Simulation summary

Task: estimate the SCAN result for RuPdGe2Si2 in R-3m.
Answer: density of states within about 0.2 eV of the Fermi energy 0.395 states/eV per atom

Task: estimate the r2SCAN result for Y2Nb3FeGe4 in C222 (using the Y2TaNb3Ge4 cell parameters).
Answer: ⟨d_NN⟩ 2.699 Å and mean distance d_avg of the 8 nearest atoms from the Fe site 2.729 Å

Task: estimate the r2SCAN result for TlCuSnTe3 in P21/m.
Answer: density of states within about 0.4 eV of the Fermi energy 0.203 states/eV per atom

Task: estimate the SCAN result for Mg3RuPd2Pb3 in P-62m (using the Mg3RuPd2Sn3 cell parameters).
Answer: theoretical band gap 0.00 eV

Q: What does PBEsol give for PrNi5 in P6/mmm (+2.4% biaxial strain in the (0001) plane, other dimensions held) (remark: doubtful: the cells may differ in a second way, such as a distortion that only some of them made, so their differences needn't come from the stated change)?
A: The density of states within about 0.2 eV of the Fermi energy is 2.549 states/eV per atom.

Q: What does rSCAN give for Sr2CN2F2 in P-3m1?
A: The atomic volume is 16.6 Å³ per atom.

Task: estimate the r2SCAN result for CrW3C2N2 in P3m1.
Answer: second-order elastic constant C33 849.2 GPa, second-order elastic constant C44 263.0 GPa, ν (Hill average) 0.221, polycrystalline longitudinal elastic wave velocity v_l 7.258 km/s, polycrystalline shear wave velocity 4.344 km/s and Debye temperature from elastic constants 669.7 K

Task: estimate the HSE06+D3 result for Ar in Im-3m (at 2 GPa).
Answer: atomic volume 31.3 Å³ per atom

Q: What does LDA give for WAlGe in I4mm?
A: The theoretical band gap is 0.00 eV.

Q: What does r2SCAN give for WGe2 in I4/mmm (-2.4% (110) biaxial strain)?
A: The density of states within about 0.2 eV of the Fermi energy is 0.160 states/eV per atom, the average electron speed at the Fermi level is 4.817 10⁵ m/s, the strain energy is 28.10 meV atom⁻¹ and the average of the two in-plane principal stresses (tension taken as positive) is -13.34 GPa.

Task: estimate the SevenNet-l3i5 (machine-learned potential) result for Li2CaMgI6 in R3.
Answer: softest optical mode frequency at q = 0 (negative if unstable) 41.26 cm^-1

Task: estimate the SCAN+rVV10 result for TaIr in P4/nmm.
Answer: density of states within about 0.2 eV of the Fermi energy 0.792 states/eV per atom and average electron speed at the Fermi level 4.748 10⁵ m/s

Task: estimate the r2SCAN result for ZrNbCAs in P63mc.
Answer: theoretical band gap 0.00 eV

Task: estimate the r2SCAN result for Pd3Cu2In2 in R-3m (-0.5% (0001) biaxial strain).
Answer: density of states within about 0.2 eV of the Fermi energy 0.337 states/eV per atom, strain energy 0.681 meV atom⁻¹ and average of the two in-plane principal stresses (tension taken as positive) -1.406 GPa

Task: estimate the PBEsol result for Sr2TiPtO6 in P4/mbm.
Answer: atomic volume 12.0 Å³ per atom

Q: What does AM05 give for TaNbCo4 in P-3m1?
A: The net spin moment is 0.39 Bohr magnetons per atom.